Formula & Symmetry & System & Functional & Remark & Result \\
\hline
pyrite-type magnesium peroxide & - & +1.5% uniaxial strain along [001] & WC & without LO-TO splitting & highest zone-center phonon 887 cm-1 \\
Ga$_{6}$AlP$_{5}$As$_{2}$ & R3m & - & HSE12 & - & theoretical smallest direct gap 2.434 eV \\
W2TiSi2C5 & P3m1 & - & DFT-HSE06 & - & volume 11.8 Å³/atom \\
ordered Zr$_{0.5}$Ti$_{0.5}$Se$_{2}$Br$_{2}$ & C2 & - & rVV10 & without LO-TO splitting & highest zone-center phonon 307 cm-1 \\
W5Au & Cmmm & - & PET-MAD-S 1.6 (machine-learned potential) & - & formation energy 0.30 eV/atom \\
ordered Ba$_{0.5}$Sr$_{0.5}$CdSi$_{0.75}$Ge$_{0.25}$ & I4mm & - & DFT-r2SCAN & - & lowest optical phonon at the zone centre (negative if imaginary) 65.37 cm⁻¹ \\
KTlH2I4 & I422 & - & vdW-DF2 & - & hole mass (harmonic mean over directions) 1.009 m_e \\
LaRuP & P63/mmc & - & DFT-PBEsol & - & lowest optical phonon at the zone centre (negative if imaginary) 80.30 cm⁻¹ \\
ordered CdS$_{0.75}$Se$_{0.25}$ & I4/mmm & - & vdW-DF-C09 & - & volume 20.4 Å³/atom \\
stannite copper cadmium germanium sulfide & - & - & DFT-PBEsol & - & bulk modulus 80 GPa \\
In5AlN6 & Cmmm & - & DFT-HSE06 & - & lowest optical phonon at the zone centre (negative if imaginary) -242.7 cm⁻¹ \\
La$_{2}$MnCoSi$_{6}$ & Amm2 & -2.25% biaxial strain in the (001) plane, other dimensions held & DFT-PBEsol & without LO-TO splitting & highest zone-center phonon 422 cm-1 \\
La$_{2}$Ni$_{2}$Zn & Immm & - & DFT-HSE06 & - & density of states within about 0.2 eV of the Fermi level 0.543 states/eV per atom \\
KNaPH & P3m1 & - & HISS & - & elastic constant C13 3.82 GPa; elastic constant C33 29.55 GPa; elastic constant C44 4.34 GPa; Poisson's ratio (Hill average) 0.287; longitudinal speed of sound in a polycrystal 4.281 km/s; transverse speed of sound in a polycrystal 2.339 km/s \\
HfZrPtSe6 & P3m1 & +1% biaxial strain in the (0001) plane, other dimensions held & r²SCAN+rVV10 & - & theoretical band gap 0.34 eV \\
CdY$_{2}$SiO$_{6}$ & R$\bar{3}$ & - & DFT-PBEsol & - & electron effective mass 0.46 m_e \\